Computed values

Q: What does r2SCAN meta-GGA give for WMo$_{5}$ in C2/m, No. 12?
A: The tungsten electric field gradient (V$_{zz}$) is 1.00 ×10²¹ V/m² and the W quadrupolar asymmetry parameter η$_{Q}$ is 0.44.

Task: estimate the r2SCAN meta-GGA result for Sr2Pt in Fm-3m.
Answer: calculated electronic band gap 0.00 eV

Task: estimate the r2SCAN meta-GGA result for ScPd$_{4}$Ga$_{2}$Al in R-3m, No. 166.
Answer: reflectance (λ = 450 nm) 44 %, reflectance (λ = 550 nm) 48 %, reflectance (λ = 633 nm) 46 % and reflectance (λ = 650 nm) 47 %

Q: What does r2SCAN+rVV10 give for C$_{26}$H$_{10}$F$_{2}$N$_{4}$S$_{2}$ in P-1, No. 2?
A: The E(VB) − E(VB−1) is 0.43 eV.

Q: What does r2SCAN+rVV10 give for C10H16ClNO4 in P21/m?
A: The C 2p electron count per atom (filled states) is 3.0, the occupied C 2p band center relative to the valence band maximum is -4.07 eV, the H 1s electron count per atom (filled states) is 0.7, the occupied H 1s band center relative to the valence band maximum is -5.01 eV, the O 2p electron count per atom (filled states) is 4.7 and the occupied O 2p band center relative to the valence band maximum is -3.29 eV.

Task: estimate the r2SCAN+U+rVV10 result for FeBr$_{3}$ (iron(III) bromide) in P1, No. 1.
Answer: electron effective mass for density of states calculations 8.8 m_0, conduction band effective density of states N$_{c}$ at room temperature 6.5e+20 cm^-3, energy separation to the next conduction band of the same spin 0.03 eV, hole effective mass 2.6 m_0, density-of-states mass m$_{d}$* for holes 5.8 m_0 and valence band effective density of states N$_{v}$ at room temperature 3.5e+20 cm^-3

Q: What does r2SCAN+U give for K$_{3}$CdMn$_{2}$F$_{9}$ in P-3m1, No. 164?
A: The volume is 15.4 Å3/atom.

Task: estimate the r2SCAN meta-GGA result for CaY2Pd in Cmcm.
Answer: average Ca Bader charge 1.21 e, average Y Bader charge 0.70 e and average Pd Bader charge -2.60 e

Task: estimate the r2SCAN meta-GGA result for Sc$_{12}$Fe$_{6}$Sn in Im-3, No. 204.
Answer: interstitial electron count per f.u. 0.38

Q: What does r2SCAN+rVV10 give for C$_{11}$H$_{12}$O$_{5}$ in Cc, No. 9?
A: The electron effective mass is 12.00 m_0.

Q: What does r2SCAN+U+rVV10 give for Cu2VBr6 in C2/c?
A: The average Cu Bader charge is 0.67 e, the average V Bader charge is 1.63 e and the average Br Bader charge is -0.49 e.

Task: estimate the r2SCAN meta-GGA result for AgZn14Al in Amm2.
Answer: Ag 4d electron count per atom (filled states) 9.8, barycentre of the filled part of the Ag 4d band referenced to the Fermi energy -5.91 eV, Zn 3d electron count per atom (filled states) 10, barycentre of the filled part of the Zn 3d band referenced to the Fermi energy -7.95 eV, Al 3p electron count per atom (filled states) 3.4 and barycentre of the filled part of the Al 3p band referenced to the Fermi energy -4.09 eV

Task: estimate the HSE06 hybrid DFT result for ZnInF$_{6}$ in R-3, No. 148.
Answer: calculated minimum vertical gap between the valence and conduction bands 1.15 eV

Q: What does r2SCAN+U shifted to the HSE06 gap give for NiSbF$_{5}$ in P-1, No. 2?
A: The real part of the refractive index at 589 nm with the electric field 37° off the a axis is 1.60, the refractive index n for 589 nm light polarised at 30° to the c axis is 1.69 and the 589 nm refractive index along an indicatrix axis inclined at 46° to b is 1.71.

Task: estimate the r2SCAN+U result for CaCuO$_{2}$ in P2$_{1}$/m, No. 11.
Answer: Cu NQCC (absolute value) 53.7 MHz and maximum copper nuclear quadrupole resonance (NQR) frequency 27.4 MHz

Q: What does r2SCAN meta-GGA give for SrMgSi$_{2}$P$_{4}$ in I-4, No. 82?
A: The r2SCAN gap without SOC is 1.52 eV.

Task: estimate the r2SCAN+U shifted to the HSE06 gap result for LiFeMoO$_{4}$Cl in P2$_{1}$/m, No. 11.
Answer: real part of the refractive index at 589 nm with the electric field 12° off the a axis 2.00, n (E ∥ b, λ = 589 nm) 2.00 and refractive index n for 589 nm light polarised at 13° to the c axis 2.10

Q: What does r2SCAN+rVV10 give for antifluorite rubidium sulfide in Fm-3m, No. 225?
A: The Rb 4p electron count per atom (filled states) is 6.0, the occupied Rb 4p band center relative to the valence band maximum is -10.64 eV, the S 3p electron count per atom (filled states) is 5.4 and the occupied S 3p band center relative to the valence band maximum is -0.28 eV.

Task: estimate the r2SCAN meta-GGA result for Y6Pt5Au in Cmmm.
Answer: first-neighbor distance r(Y–Pt) 3.00 Å and first-neighbor distance r(Y–Au) 3.05 Å

Task: estimate the r2SCAN meta-GGA result for CaIn$_{2}$S$_{4}$ (calcium indium sulfide) in P4$_{1}$22, No. 91.
Answer: hole effective mass in the ab plane 1.7 m_0 and hole effective mass along [001] 2.1 m_0

Q: What does r2SCAN meta-GGA give for PdCuSi in P4/nmm?
A: The reflectance (λ = 450 nm) is 50 %, the reflectance (λ = 550 nm) is 51 %, the reflectance (λ = 633 nm) is 63 % and the reflectance (λ = 650 nm) is 64 %.

Task: estimate the r2SCAN meta-GGA result for La3Pd7Sb4 in C2/m.
Answer: elastic stiffness constant C$_{11}$ 135 GPa, elastic stiffness constant C$_{12}$ 84.1 GPa, elastic stiffness constant C$_{13}$ 82.6 GPa, elastic stiffness constant C$_{22}$ 160 GPa, elastic stiffness constant C$_{23}$ 82.2 GPa and elastic stiffness constant C$_{33}$ 154 GPa

Task: estimate the r2SCAN+U result for Cs$_{3}$LiPu$_{2}$Br$_{9}$ in P-3m1, No. 164.
Answer: first-neighbor distance r(Li–Br) 2.75 Å, first-neighbor distance r(Pu–Br) 2.87 Å and first-neighbor distance r(Cs–Br) 3.97 Å

Q: What does r2SCAN meta-GGA give for Sr$_{2}$YAsO$_{6}$ in R-3, No. 148?
A: The first-neighbor distance r(As–O) is 1.84 Å, the first-neighbor distance r(Y–O) is 2.20 Å and the first-neighbor distance r(Sr–O) is 2.61 Å.